Task: estimate the r2SCAN + Boltzmann transport result for tetragonal ZrNi2Al5 in I4/mmm (remark: this method missed its lab check).
Answer: λ_a at 295 K, electron mean free path from (ρλ)_a/ρ_ph,a 12.2 nm, electron mean free path λ along c at 295 K, from the ρλ product and the phonon-limited resistivity 13.5 nm, λ_e along a (current-weighted, T = 295 K) 14.0 nm and current-weighted electron mean free path along the c axis at 295 K 14.5 nm

Q: What does HSE06 hybrid DFT give for lutetium-doped wurtzite Al0.67Sc0.33N (8.33% of cation sites) (relaxed lattice parameters and positions (zero stress), one Al28Sc16Lu4N48 SQS, no configurational averaging)?
A: The longitudinal wave velocity along the c axis at constant electric displacement is 7.76 km s⁻¹.

Q: What does r2SCAN+rVV10 give for single Pd atom on unsupported 1H-phase WSe2 monolayer with one W atom removed (initial adsorption site, atom arriving from below) (remark: this method missed its lab check)?
A: The Δz from the sheet mid-plane (positive upward) is -0.18 Å.

Q: What does scalar-relativistic Hartree-Fock give for an isolated neutral Ge–Tl atom pair (lowest electronic state obtained, classical binary collision, repulsive part of the potential only, energy in the centre-of-mass frame) (remark: not checked against measurements)?
A: The momentum-transport cross section for collisions at 100 eV is 4.93 Å², the momentum-transport cross section for collisions at 300 eV is 3.21 Å², the momentum-transport cross section for collisions at 1000 eV is 1.82 Å² and the momentum-transport cross section for collisions at 3000 eV is 0.999 Å².

Task: estimate the rev-vdW-DF2//r2SCAN+rVV10 result for SiH(NMe2)3 adsorbed on hydroxylated α-Al2O3(0001), with 15.3 bridging OH per nm² (coverage 0.73 per nm², intact) (remark: not checked against measurements).
Answer: E_ad (negative values indicate attraction to the surface) -0.77 eV

Task: estimate the r2SCAN meta-GGA result for an O atom (bonded to 2 In and 1 Ga; 2.85 Å from the defect) at an O vacancy holding one H (charge -1; as H on metal; the missing O was bonded to 3 In and 1 Ga; nearest metals In at 1.8 Å, In at 2.4 Å, Ga at 2.6 Å, In at 3.5 Å and In at 3.6 Å) in a-InGaZnO (In:Ga:Zn = 2:1:1) (remark: not checked against measurements; a learned potential made the glass; it may ionize in a larger cell; metals trap two of the electrons, and in HSE06 such forms are almost never as stable as charge +1; includes a lasting rearrangement of the glass; without the cell's charged background, about 0.2 eV higher per unit of positive charge; with the core hole its sign may differ).
Answer: initial-state ΔBE(O 1s) vs. the O mean in the defect-free film 0.14 eV and O 1s binding energy shift in the initial-state approximation, relative to the same atom without the defect 0.13 eV

Task: estimate the ωB97M-V//ωB97X-D3(BJ) result for the gas-phase dissociation HfF2(NMe2)2⁺ → HfF(NMe2)2⁺ + F (remark: not checked against measurements).
Answer: reaction energy for dissociation at 0 K 5.20 eV

Q: What does DFT-LDA give for indium-doped wurtzite AlN (16.7% of cation sites) ((0001) film, biaxial strain ε = -1%, one quasi-random cation arrangement in an Al40In8N48 cell) (remark: the same calculation in r2SCAN+rVV10 missed its lab check)?
A: The high-frequency dielectric constant perpendicular to the c axis is 4.84 and the ε∞ (E ∥ c) is 5.10.

Q: What does ωB97X-D3(BJ) give for gaseous PdS (name: palladium monosulfide)?
A: The d(Pd–S) is 2.098 Å.

Q: What does PBEsol ΔSCF on r2SCAN geometries give for F on N's site next to F on N's site in wurtzite GaN in P63mc (charge 0, atom: Ga with 1 F at 1.91 Å, 2 N at 1.95 Å and 1 Ga at 2.45 Å, 1.9 Å from the defect) (remark: such values missed their lab check, which had only other elements)?
A: The Ga 2p core-level shift relative to the perfect crystal is -0.22 eV.

Q: What does ωB97M-V/C-PCM//B3LYP-D4 give for aqueous Si-O scission with F⁻ as the etching species (Si(OH)F2-OSiH3 cluster for SiO2) (1 further explicit water, etchant at 1 mol/L, associative path) (remark: this method missed its lab check; the change with temperature is unreliable; with so few waters the separated reactants lie too high, so the etchant seems too reactive)?
A: The common logarithm of the transition-state theory (TST) rate per bond per second in 1 molar etchant at 80 °C is 1.1.

Q: What does ωB97M-V//r2SCAN+rVV10 give for the reaction [C2H3O2]* + Ti(NMe2)4 → NMe2* + [C2H3O2]Ti(NMe2)3 (Ti(NMe2)4 = tetrakis(dimethylamido)titanium) at a full inhibitor layer of acetic acid (bound by AcOH + OH* → C2H3O2* + H2O; 3.4 per nm²), less one molecule per cell, on a-SiO2 (4.1 OH/nm²) (1.45 nm² surface unit cell) (remark: not checked against measurements; one patch of a glass that a learned potential made; the separated products may be too high; the slab has a lower form)?
A: The overall energy change of reaction from isolated reactants to isolated products is -0.39 eV.

Q: What does LAK on r2SCAN geometries give for an O atom (bonded to 2 Ga and 1 Zn; 3.38 Å from the defect) at interstitial H (charge -1; as a hydroxyl; nearest metals Zn at 2.4 Å, Zn at 2.5 Å, Ga at 2.8 Å, Ga at 2.9 Å and Zn at 2.9 Å) in a-InGaZnO (In:Ga:Zn = 1:3:6) (remark: such values missed their lab check; a learned potential made the glass; it may ionize in a larger cell; metals trap two of the electrons, and in HSE06 such forms are almost never as stable as charge +1)?
A: The ¹⁷O quadrupole coupling constant (C_Q) is 5.25 MHz.

Task: estimate the RPBE ΔSCF on r2SCAN+rVV10 geometries result for a surface Ru atom (bonded to 9 Ru, and to N of the adsorbate; 0.1 Å above the adsorbate-free surface's top heavy atom) beside intact adsorbed tBuNH2 on clean Ru(0001) surface (0.99 nm⁻² coverage) (remark: its lab check passed, but had no case like this).
Answer: Ru 3d5/2 XPS peak position on a Fermi-referenced binding-energy scale calibrated with one measured line 279.82 eV and Ru 3d5/2 CLS relative to the substrate component -0.18 eV

Task: estimate the LAK with a full core hole on r2SCAN geometries result for an O atom (neighbours In at 2.02 Å (which has 5 O), In at 2.05 Å (5 O), In at 2.17 Å (5 O); 2.24 Å from the defect) at an O vacancy (charge +2; the missing O was bonded to 3 In; nearest metals In at 2.3 Å, In at 2.6 Å, In at 2.7 Å, Ga at 2.8 Å and Ga at 3.1 Å) in amorphous InGaZnO4 (cooled at 3 K/ps) (remark: such values missed their lab check; a learned potential made the glass).
Answer: O K-edge XAS onset shift vs. the same atom in the defect-free structure -0.13 eV and O K-edge NEXAFS centroid shift referenced to the same atom without the defect -0.16 eV

Task: estimate the RPBE result for a single Ta adatom on NH-covered TiN(111) (θ_NH = 1 ML, occupying the next N layer's sites) (including reactions with the surface) (remark: the same calculation in r2SCAN+rVV10 missed its lab check; it reacts with the surface, and a lower structure may well be missing; an idealized termination).
Answer: adatom adsorption energy vs. free atom, sign chosen so that positive means bound 7.55 eV

Task: estimate the LC-ωPBE-D3(BJ)/SMD//B3LYP-D4 with no outer waters and a literature proton hydration energy result for the dissociation of [Ru(C3H4N2)(H2O)5]³⁺ into [Ru(C3H4N2)(OH)(H2O)4]²⁺ and H⁺ in water (ligand, in any protonation state: pyrazole) (remark: the same calculation in ωB97M-V/SMD missed its lab check; the method's mean absolute error on like measurements is 4.1 log units).
Answer: pKa value at 25 °C -2.8

Q: What does HSE06 hybrid DFT give for a K-for-Zn substitution in B4 ZnO (in its lowest form at each charge) (remark: not checked against measurements)?
A: The algebraically smallest eigenvalue of P_ij, the elastic dipole tensor, in the 0 charge state (positive if the crystal expands) is 12.2 eV, the median of the three elastic dipole tensor eigenvalues for the defect with charge 0 (positive when the crystal tends to expand) is 13.1 eV and the P_1 in the 0 charge state (elastic dipole principal values ordered P_1 ≥ P_2 ≥ P_3, positive for dilatation of the crystal) is 14.4 eV.

Task: estimate the HSE06 hybrid DFT result for titanium-site aluminum (Al_{Ti}) in anatase (TiO2) (charge +1, spin 1, about Cs symmetry, nucleus: O with 1 Al at 1.98 Å and 2 Ti at 2.10 to 2.28 Å, with the most spin, mean of 2 alike) (remark: a lower, rearranged state exists).
Answer: l = 1 component of the spin population in the atom's PAW sphere 0.701 electrons

Task: estimate the transition-state theory on rev-vdW-DF2//r2SCAN+rVV10 result for the reaction O-H* + Hf(NMe2)4 → O-Hf(NMe2)3* + HNMe2 (Hf(NMe2)4 = tetrakis(dimethylamido)hafnium) at a full inhibitor layer of hexanethiol (bound by HexSH + OH* → C6H13S* + H2O; 4.2 per nm²) on a-HfO2 (6.7 OH/nm²) (surface cell area 1.19 nm², p = 10 Pa) (remark: not checked against measurements; a higher saddle may lie on the way; from a constrained structure, not a true saddle; one patch of a glass that a learned potential made; the top may be a constrained point on the way into the layer; with estimated vibrations).
Answer: log10(k/s⁻¹) from the adsorbed state at 250 °C -23.7

Task: estimate the detailed balance with unit sticking on optB88-vdW//rev-vdW-DF2 result for cyclo[CH(SiI3)CHCHCHCH] adsorbed on Si-terminated MnP-type RhSi(011) (axes b < a < c) (remark: the same calculation in rev-vdW-DF2 missed its lab check on binding energies).
Answer: log10 of the rate constant for desorption in s⁻¹ at 200 °C -0.4, log10 of the rate constant for desorption in s⁻¹ at 300 °C 3.1 and log10 of the rate constant for desorption in s⁻¹ at 400 °C 5.6

Task: estimate the r2SCAN + one-dimensional multiphonon theory with HSE06 coupling result for an interstitial carbon atom (C_{i}) in w-AlN (total magnetic moment 1 μB for q = -1 and 0 μB for q = -2, metastable configuration at q = -2) (remark: such values missed their lab check badly, and real capture can be far faster).
Answer: direct nonradiative multiphonon electron capture cross section at room temperature, initial charge state -1 2.3e-17 cm²

Q: What does HSE06 on r2SCAN geometries give for an O atom (bonded to 3 Ga; 2.98 Å from the defect) at interstitial H (charge -1; as a hydroxyl; nearest metals Ga at 2.3 Å, Ga at 2.5 Å, Ga at 2.6 Å, Ga at 2.9 Å and Ga at 3.2 Å) in am-Ga2O3 (remark: such values missed their lab check; a learned potential made the glass; metals trap two of the electrons, and in HSE06 such forms are almost never as stable as charge +1; includes a lasting rearrangement of the glass)?
A: The ¹⁷O quadrupole coupling constant (C_Q) is 6.65 MHz.

Task: estimate the rev-vdW-DF2 result for MoHCp adsorbed on Mo/N-terminated β-Mo2N(001).
Answer: shortest Mo_ads–Mo_surf distance 2.62 Å, nearest surface Mo distance from adsorbate C 2.51 Å, nearest surface Mo distance from adsorbate H 1.85 Å, longest intra-adsorbate Mo-C bond length 2.34 Å, longest carbon-carbon bond length in the adsorbate 1.45 Å and d_Mo–H of the adsorbed species 1.88 Å